Calculated properties

Within HSE, hexagonal Co1 Y1 (P63/mmc, no. 194) is found to have a volume of 21.9 Å³ per atom. monoclinic Cd1 K1 Li1 S2 (C2/m, no. 12) was studied in LMBJ, where its mean electron mass equals 0.44 electron masses. Mg3RuPd2Si3 (P-62m) was studied in GGA-PBEsol (remark: without LO-TO splitting), where its top optical phonon equals 374 cm⁻¹. Within rev-vdW-DF2, rhombohedral Pt2 S3 Se3 Ti1 (R3, no. 146) is found to have a volume of 20.6 Å³ per atom. Within HSE, ilmenite cadmium metastannate (-1.2% [1-100] uniaxial strain) is found to have a lattice constant c of 15.13 Å, a density of 7.161 g/cm³, a mean distance to the nearest neighbour of 2.077 Å, a shortest distance from Cd to its first shell of neighbours of 2.217 Å, a longest distance from Cd to its first shell of neighbours of 2.493 Å and a mean transverse strain of 0.448 %. In the lab, unstrained CdSnO3 (ilmenite, R-3) shows a = 5.453, c = 14.96 Å (298 K). In the lab, unstrained CdSnO3 (perovskite type, Pnma) shows a density of 7.615 g/cm³ (X-ray cell volume). PbSi5Ge6 (C222) was studied in SCAN (remark: doubtful: it includes the strain energy of another functional's geometry), where its energy of formation equals 0.10 eV per atom. Within HSE, tetragonal Al5 Co1 Nb1 Ru5 (I-4m2, no. 119) is found to have a density of states within about 0.4 eV of the Fermi level of 0.331 states/eV per atom. rhombohedral Hg2 Pb3 Te5 (R-3m, no. 166) was studied in GGA-PBEsol, where its density of states within about 0.2 eV of the Fermi level equals 0.242 states/eV per atom. cubic Al1 Mn1 Nb1 Rh1 (F-43m, no. 216) was studied in HSE (remark: without LO-TO splitting), where its top optical phonon equals 320 cm⁻¹. tetragonal F1 S1 Sm1 (P4/nmm, no. 129) (under 12 GPa) was studied in GGA-PBEsol, where its density of states within about 0.2 eV of the Fermi level equals 2.796 states/eV per atom, its spin polarisation near the Fermi level equals 99.62 % and its largest spin moment on one atom equals 5.078 μB. Within r²SCAN, tetragonal ordered MgS0.5Se0.5 (I-42d, no. 122) is found to have a shear modulus (Hill average) of 19.58 GPa, a Young's modulus (Hill average) of 52.57 GPa, an elastic constant C11 of 69.90 GPa, an elastic constant C12 of 48.31 GPa and an elastic constant C13 of 48.33 GPa. cubic Au1 Cr3 (Pm-3n, no. 223) (with the lattice vectors of V3Au) was studied in GGA-PBEsol, where its density of states within about 0.2 eV of the Fermi level equals 1.298 states/eV per atom and its largest spin moment on one atom equals 0.000 μB.